{"compound": "ordered Mg₀.₈Zn₀.₂O", "space_group": "I4/m, tetragonal", "method": "PET-MAD-S 1.6 (machine-learned potential)", "minimum optical phonon frequency ω_min at the Γ point (imaginary modes negative) [cm-1]": 195.9, "mean κ_lat (T = 300 K) [W m⁻¹ K⁻¹]": 16.25, "in-plane (⊥ c) lattice thermal conductivity at 300 K [W m⁻¹ K⁻¹]": 15.29, "c-axis lattice thermal conductivity at 300 K [W m⁻¹ K⁻¹]": 18.18, "direction-averaged lattice contribution to the thermal conductivity at 300 K with every element isotopically pure [W m⁻¹ K⁻¹]": 16.77}